Computed values

When the elementary step NH2* + * → NH* + H* on Ru(10-15) is calculated with harmonic transition-state theory on rev-vdW-DF2 (remark: this method missed its lab check on barriers), the log10(k_1/s⁻¹), forward step, T = 200 °C is 3.1, the log10(k_1/s⁻¹), forward step, T = 300 °C is 4.8, the log10(k_1/s⁻¹), forward step, T = 400 °C is 6.1 and the log10 of the site-normalized backward rate constant in s⁻¹ at unit coverages, 300 °C is 3.3. When RhCl(PF3)(a) → RhCl(a) + PF3(a) on iodine-precovered rhodium (111) at 4.0 I nm⁻² (cell cross-section 1.01 nm^2) is calculated with harmonic transition-state theory on r2SCAN+rVV10//rev-vdW-DF2 (remark: the same calculation in rev-vdW-DF2 missed its lab check on clean surfaces' barriers; the barrier may be too high, as the path starts above the reactants' lowest state; the slab's lower magnetic state isn't used), the log10(k_1/s⁻¹), forward step, T = 200 °C is 1.4, the log10(k_1/s⁻¹), forward step, T = 300 °C is 3.3, the log10(k_1/s⁻¹), forward step, T = 400 °C is 4.6 and the log10 of the site-normalized backward rate constant in s⁻¹ at unit coverages, 300 °C is 0.6. We ran harmonic transition-state theory on optB88-vdW//rev-vdW-DF2 on Mo(NH)F* dissociation to MoNF* and H* on the Mo/N termination of β-Mo2N(001) (remark: the same calculation in rev-vdW-DF2 missed its lab check on barriers) and found that its log10(k_1/s⁻¹), forward step, T = 200 °C is 1.5, its log10(k_1/s⁻¹), forward step, T = 300 °C is 3.6, its log10(k_1/s⁻¹), forward step, T = 400 °C is 5.0 and its log10 of the site-normalized backward rate constant in s⁻¹ at unit coverages, 300 °C is 3.7. When CHCHCHCHC* → CHCHCHC* + CH* on Al/Ir-terminated IrAl(110) is calculated with harmonic transition-state theory on rev-vdW-DF2 (remark: this method missed its lab check on barriers), the log10(k_1/s⁻¹), forward step, T = 200 °C is 1.9, the log10(k_1/s⁻¹), forward step, T = 300 °C is 3.9, the log10(k_1/s⁻¹), forward step, T = 400 °C is 5.4 and the log10 of the site-normalized backward rate constant in s⁻¹ at unit coverages, 300 °C is 4.8. We ran harmonic transition-state theory on RPBE//rev-vdW-DF2 on the formation of OH* and an adsorbed hydrogen atom from H2O* on silicon-terminated C49-type TiSi2(021) (Miller indices for a < c < b) (remark: the surface itself rearranges) and found that its log10(k_1/s⁻¹), forward step, T = 200 °C is 9.0, its log10(k_1/s⁻¹), forward step, T = 300 °C is 9.5, its log10(k_1/s⁻¹), forward step, T = 400 °C is 9.8, its log10 of the site-normalized backward rate constant in s⁻¹ at unit coverages, 300 °C is -0.6 and its log10 of the fraction of gas-phase collisions with the surface that lead to reaction at 300 °C is -6.2. When the reaction Mo((CH3)3CN)* → Mo* + (CH3)3CN* on Si-terminated tetragonal MoSi2(112) is calculated with harmonic transition-state theory on r2SCAN+rVV10//rev-vdW-DF2 (remark: the same calculation in rev-vdW-DF2 missed its lab check on barriers; a much lower path may exist), the log10(k_1/s⁻¹), forward step, T = 200 °C is -6.4, the log10(k_1/s⁻¹), forward step, T = 300 °C is -3.1, the log10(k_1/s⁻¹), forward step, T = 400 °C is -0.8 and the log10 of the site-normalized backward rate constant in s⁻¹ at unit coverages, 300 °C is 0.5. When the elementary step CH3OH* + * → CH2OH* + H* on Mo(110) is calculated with harmonic transition-state theory on r2SCAN+rVV10//rev-vdW-DF2 (remark: the same calculation in rev-vdW-DF2 missed its lab check on barriers), the log10(k_1/s⁻¹), forward step, T = 200 °C is 6.0, the log10(k_1/s⁻¹), forward step, T = 300 °C is 7.0, the log10(k_1/s⁻¹), forward step, T = 400 °C is 7.7, the log10 of the site-normalized backward rate constant in s⁻¹ at unit coverages, 300 °C is 0.9 and the log10 of the fraction of gas-phase collisions with the surface that lead to reaction at 300 °C is -1.0. When the reaction Ni(EtCp)* + O* → Ni* + cyclo[C(CH2CH3)(O)CHCHCHCH]* on Ni(111) is calculated with harmonic transition-state theory on RPBE//rev-vdW-DF2 (remark: close to its periodic image, so may depend on the cell's size; DFT didn't follow the whole path), the log10 of the forward rate coefficient in s⁻¹ per surface site at 200 °C, for unit coverages of the reactants is -16.0, the log10 of the forward rate coefficient in s⁻¹ per surface site at 300 °C, for unit coverages of the reactants is -11.1, the log10 of the forward rate coefficient in s⁻¹ per surface site at 400 °C, for unit coverages of the reactants is -7.6 and the log10 of the site-normalized backward rate constant in s⁻¹ at unit coverages, 300 °C is 5.6. We ran harmonic transition-state theory on optB88-vdW//rev-vdW-DF2 on the reaction Al(N(CH3)2)2(dmap)* → Al(N(CH3)2)(dmap)* + N(CH3)2* on Al/Ni-terminated NiAl(110) (dmap: 1-dimethylamino-2-propoxide) (remark: the same calculation in rev-vdW-DF2 missed its lab check on barriers) and found that its log10(k_1/s⁻¹), forward step, T = 200 °C is 6.4, its log10(k_1/s⁻¹), forward step, T = 300 °C is 7.4, its log10(k_1/s⁻¹), forward step, T = 400 °C is 8.1, its log10 of the site-normalized backward rate constant in s⁻¹ at unit coverages, 300 °C is 8.6 and its log10 of the fraction of gas-phase collisions with the surface that lead to reaction at 300 °C is 0.0. When the reaction Cu(C2H4)* → Cu* + C2H4* on Al-terminated θ-CuAl2(001) is calculated with harmonic transition-state theory on rev-vdW-DF2 (remark: this method missed its lab check on barriers), the log10(k_1/s⁻¹), forward step, T = 200 °C is 10.2, the log10(k_1/s⁻¹), forward step, T = 300 °C is 10.4 and the log10(k_1/s⁻¹), forward step, T = 400 °C is 10.6. We ran harmonic transition-state theory on r2SCAN+rVV10//rev-vdW-DF2 on the elementary step SiHCl* + * → SiCl* + H* on W(110) (remark: the same calculation in rev-vdW-DF2 missed its lab check on barriers) and found that its log10(k_1/s⁻¹), forward step, T = 200 °C is 13.0, its log10(k_1/s⁻¹), forward step, T = 300 °C is 13.1, its log10(k_1/s⁻¹), forward step, T = 400 °C is 13.1 and its log10 of the site-normalized backward rate constant in s⁻¹ at unit coverages, 300 °C is 8.3. We ran harmonic transition-state theory on rev-vdW-DF2 on the reaction Ir(acac)* → Ir(CH3C(O)CHC(CH2)O)* + H* on Si-terminated IrSi(011) (axes b < a < c) (acac: acetylacetonate) (remark: this method missed its lab check on barriers) and found that its log10(k_1/s⁻¹), forward step, T = 200 °C is 6.3, its log10(k_1/s⁻¹), forward step, T = 300 °C is 7.2, its log10(k_1/s⁻¹), forward step, T = 400 °C is 8.0 and its log10 of the site-normalized backward rate constant in s⁻¹ at unit coverages, 300 °C is 7.2. We ran harmonic transition-state theory on RPBE//rev-vdW-DF2 on the reaction CH3CHCHC* → CH2CHCHC* + H* on Si-terminated Mo3Si(110) and found that its log10(k_1/s⁻¹), forward step, T = 200 °C is -0.4, its log10(k_1/s⁻¹), forward step, T = 300 °C is 1.8, its log10(k_1/s⁻¹), forward step, T = 400 °C is 3.4 and its log10 of the site-normalized backward rate constant in s⁻¹ at unit coverages, 300 °C is 7.1. When the decomposition AlH3* → AlH2* + H* over Al-terminated γ-TiAl(110) is calculated with harmonic transition-state theory on r2SCAN+rVV10//rev-vdW-DF2 (remark: the same calculation in rev-vdW-DF2 missed its lab check on barriers; the slab's lower magnetic state isn't used), the log10(k_1/s⁻¹), forward step, T = 200 °C is 12.6, the log10(k_1/s⁻¹), forward step, T = 300 °C is 12.6, the log10(k_1/s⁻¹), forward step, T = 400 °C is 12.6, the log10 of the site-normalized backward rate constant in s⁻¹ at unit coverages, 300 °C is 8.6 and the log10 of the fraction of gas-phase collisions with the surface that lead to reaction at 300 °C is 0.0. We ran harmonic transition-state theory on rev-vdW-DF2 on *WO2I → *WO2 + *I on t-WSi2(112) (tetragonal phase, Si-terminated) (remark: this method missed its lab check on barriers) and found that its log10(k_1/s⁻¹), forward step, T = 200 °C is 10.7, its log10(k_1/s⁻¹), forward step, T = 300 °C is 10.9 and its log10(k_1/s⁻¹), forward step, T = 400 °C is 11.1. We ran harmonic transition-state theory on RPBE//rev-vdW-DF2 on the elementary step SiIN(C(CH3)(NCH3))(CH3)* → SiN(C(CH3)(NCH3))(CH3)* + I* on NiSi(111) with mixed Ni/Si termination (remark: the surface itself rearranges) and found that its log10(k_1/s⁻¹), forward step, T = 200 °C is 9.3, its log10(k_1/s⁻¹), forward step, T = 300 °C is 9.8, its log10(k_1/s⁻¹), forward step, T = 400 °C is 10.1 and its log10 of the site-normalized backward rate constant in s⁻¹ at unit coverages, 300 °C is 1.1.